formula & symmetry & case & method & result \\
\hline
Hf₂GaN & P6₃/mmc, no. 194 & uniaxially strained by +1.5% along [11̄00] & r²SCAN & E(ε) − E(0) 2.724 meV atom⁻¹; uniaxial stress (+ tensile, − compressive) 3.789 GPa \\
Pd₂Si₃ & P6₃/mmc, no. 194 & using the Ni₂Si₃ cell parameters & GGA-PBEsol & density of states within about 0.2 eV of the Fermi energy 0.216 states/eV per atom \\
Cd2SiO4 & I-42d & on the lattice of Zn2SiO4 & HSE & calculated band gap Eg 3.54 eV \\
BaPbLu₄O₈ & Amm2, no. 38 & biaxially strained by -3% in the (001) plane & CHGNet 0.3.0 (machine-learned potential) & E(ε) − E(0) 14.91 meV atom⁻¹; average of the two in-plane principal stresses (tension taken as positive) -5.604 GPa \\